Computed values

a palmierite-type Ba$_{3}$Nb$_{2}$O$_{8}$(11$\bar{2}$3) slab was studied in r2SCAN, where its E$_{surf}$ equals 0.7 J/m².
OV$_{8}$ [P4$_{2}$/mnm] was studied in Boltzmann equation in the hybrid HSE06, where its ratio of coherences' conductivity κ$_{C}$ to total lattice thermal conductivity at 300 K (Boltzmann equation, HSE06) equals 1.79 % and its mean relative phonon linewidth at 300 K (BTE, HSE06) equals 0.46 %.
Cu$_{3}$K$_{3}$Nb$_{2}$Se$_{8}$ [C2/c] was studied in HSE06, where its computed energy gap equals 2.4 eV.
an Er$_{6}$Ni$_{2}$Sn(1 1 0) slab [Immm] (no spin) was studied in r2SCAN, where its vacuum work function equals 3.8 eV.
As measured, MgSiN2 (Pna21) has a thermal conductivity of 23 W/(m K) (ceramic, 300 K). β-NaFeO2-type magnesium silicon nitride (temperature: 300) was studied in Boltzmann equation in the hybrid HSE06, where its orientationally averaged κ$_{ph}$ at T = 300 K from the BTE with HSE06 force constants equals 58.05 W/(m·K), its lattice thermal conductivity along the least conductive direction at 300 K (BTE, HSE06) equals 53.72 W/(m·K), its max-to-min anisotropy ratio of the phonon thermal conductivity at 300 K from HSE06 BTE calculations equals 1.14, its mean relative phonon linewidth at 300 K (BTE, HSE06) equals 0.42 % and its ratio of coherences' conductivity κ$_{C}$ to total lattice thermal conductivity at 300 K (Boltzmann equation, HSE06) equals 0.57 %.
Within Boltzmann equation in the hybrid HSE06, with Zn's mass set to 30, GeS$_{4}$Zn$_{2}$ [I$\bar{4}$2m] (temperature: 300, mass of: Zn, mass: 30.0) is found to have a coherence fraction κ$_{C}$/κ$_{L}$ at 300 K (HSE06 phonon BTE, one element's mass changed) of 0.70 %, a HSE06-BTE ratio of four-phonon to total scattering for heat-conducting modes at T = 300 K, with the mass of one atomic species altered of 8.4 %, a Λ$_{50}$% of κ$_{L}$ accumulation (300 K, BTE, HSE06, one element's mass changed) of 119.2 nm, an a-axis lattice thermal conductivity at 300 K (BTE, HSE06, atomic mass of one element modified) of 10.51 W/(m·K), a κ$_{L}$ along b at 300 K (BTE, HSE06, one element's mass modified) of 10.51 W/(m·K) and a κ$_{ph}$ parallel to c at 300 K from the Peierls–Boltzmann equation at the HSE06 level, with one element assigned a different mass of 18.93 W/(m·K).
Within r2SCAN, a KNa$_{2}$Sb(1 1 0) slab [Fm$\bar{3}$m] is found to have an E$_{surf}$ of 0.4 J/m².
Experimentally, Os2Si3 (Pbcn) has a band gap of 2.3 eV (orthorhombic). Os2Si3 [Pbcn] was studied in HSE06, where its computed min. direct gap equals 1.43 eV.